Simulation summary

When the product complex of the gas-phase protolysis AlH2F + H2 → AlH3 + HF (singlet) is calculated with ωB97X-D3(BJ), the entropy at 298 K and 1 bar relative to the separated reactants is -93.1 J/(mol K) and the total Hirshfeld charge on the first reactant's atoms is -0.07 e. When an intermediate of the gas-phase ligand exchange Ta(N(CH3)2)5 + Al(CH3)3 → Ta(N(CH3)2)4(CH3) + Al(N(CH3)2)(CH3)2 (singlet, with both the old and the new bonds) is calculated with ωB97X-D3(BJ), the entropy at 298 K and 1 bar relative to the separated reactants is -239.6 J/(mol K) and the total Hirshfeld charge on the first reactant's atoms is 0.19 e. When the reactant complex of the gas-phase insertion MoF5 + SiF2 → Mo(SiF3)F4 (doublet) is calculated with ωB97X-D3(BJ), the entropy at 298 K and 1 bar relative to the separated reactants is -175.3 J/(mol K), the Mo-F distance (additional bond between the two reactants) is 2.08 Å, the Mo-F Mayer bond order (additional bond between the two reactants) is 0.40, the total Hirshfeld charge on the first reactant's atoms is 0.07 e and the net spin population on the first reactant's atoms is 0.97. We ran ωB97X-D3(BJ) on the reactant complex of the gas-phase protolysis PtF6 + H2O2 → Pt(OOH)F5 + HF (triplet) and found that its entropy at 298 K and 1 bar relative to the separated reactants is -132.6 J/(mol K), its F-H distance (additional bond between the two reactants) is 1.42 Å, its F-H Mayer bond order (additional bond between the two reactants) is 0.20, its total Hirshfeld charge on the first reactant's atoms is -0.36 e and its net spin population on the first reactant's atoms is 0.99. We ran ωB97X-D3(BJ) on the reactant complex of the gas-phase oxidative addition Cu(hfac) + CH3OH → CuH(CH3O)(hfac) (singlet; hfac: hexafluoroacetylacetonate) and found that its entropy at 298 K and 1 bar relative to the separated reactants is -142.8 J/(mol K) and its total Hirshfeld charge on the first reactant's atoms is -0.18 e. We ran ωB97X-D3(BJ) on the complex of Pt(C2H5)Cl(CO)2 with Al(C2H5)2Cl formed when PtCl2(CO)2 and Al(C2H5)3 exchange ligands in the gas phase (singlet) and found that its entropy at 298 K and 1 bar relative to the separated reactants is -186.4 J/(mol K), its Cl-Al distance (additional bond between the two reactants) is 2.38 Å, its Cl-Al Mayer bond order (additional bond between the two reactants) is 0.51 and its total Hirshfeld charge on the first reactant's atoms is 0.14 e. When an intermediate of the gas-phase ligand exchange PtH2(CH3)Cp + AlH3 → PtH3Cp + AlH2(CH3) (singlet, with both the old and the new bonds) is calculated with ωB97X-D3(BJ), the entropy at 298 K and 1 bar relative to the separated reactants is -148.5 J/(mol K), the Pt-Al distance (additional bond between the two reactants) is 2.49 Å, the Pt-Al Mayer bond order (additional bond between the two reactants) is 0.44, the H-Al distance (additional bond between the two reactants) is 1.99 Å, the H-Al Mayer bond order (additional bond between the two reactants) is 0.15 and the total Hirshfeld charge on the first reactant's atoms is 0.09 e. We ran ωB97X-D3(BJ) on the entrance-channel complex of the gas-phase InF3 + SiHCl3 → In(SiCl3)F2 + HF silylation (singlet) and found that its entropy at 298 K and 1 bar relative to the separated reactants is -142.4 J/(mol K), its In-Cl distance (additional bond between the two reactants) is 2.63 Å, its In-Cl Mayer bond order (additional bond between the two reactants) is 0.32 and its total Hirshfeld charge on the first reactant's atoms is -0.25 e. We ran ωB97X-D3(BJ) on the reactant complex of the gas-phase protolysis Ti(CH3)(NH2)Cl2 + NH3 → Ti(CH3)(NH2)2Cl + HCl (singlet) and found that its entropy at 298 K and 1 bar relative to the separated reactants is -148.5 J/(mol K) and its total Hirshfeld charge on the first reactant's atoms is -0.23 e. When an intermediate formed when B(CH2CH3)2(CH3) undergoes gas-phase ligand exchange with Zn(C2H5)2 to yield B(CH2CH3)3 and Zn(C2H5)(CH3) (singlet, with both the old and the new bonds) is calculated with ωB97X-D3(BJ), the entropy at 298 K and 1 bar relative to the separated reactants is -212.6 J/(mol K), the B-Zn distance (additional bond between the two reactants) is 2.13 Å, the B-Zn Mayer bond order (additional bond between the two reactants) is 0.16, the H-Zn distance (additional bond between the two reactants) is 2.07 Å, the H-Zn Mayer bond order (additional bond between the two reactants) is 0.14 and the C-Zn distance (additional bond between the two reactants) is 2.34 Å. When the product complex of the gas-phase protolysis Co(Me-amd)2 + HCl → Co(Me-amd)Cl + HMe-amd (quartet; HMe-amd: N,N'-dimethylacetamidine, Me-amd: N,N'-dimethylacetamidinate) is calculated with ωB97X-D3(BJ), the entropy at 298 K and 1 bar relative to the separated reactants is -135.2 J/(mol K), the total Hirshfeld charge on the first reactant's atoms is 0.25 e and the net spin population on the first reactant's atoms is 2.92. When the Mo(C6H6)(CO)2···CH3OH precursor complex on the gas-phase oxidative-addition pathway to MoH(C6H6)(CH3O)(CO)2 (singlet) is calculated with ωB97X-D3(BJ), the entropy at 298 K and 1 bar relative to the separated reactants is -155.3 J/(mol K) and the total Hirshfeld charge on the first reactant's atoms is -0.18 e. When the reactant complex of the gas-phase abstraction Pt(CH3)3Cp + NH2 → Pt(CH2)(CH3)2Cp + NH3 (doublet) is calculated with ωB97X-D3(BJ), the entropy at 298 K and 1 bar relative to the separated reactants is -114.6 J/(mol K), the total Hirshfeld charge on the first reactant's atoms is 0.01 e and the net spin population on the first reactant's atoms is 0.01.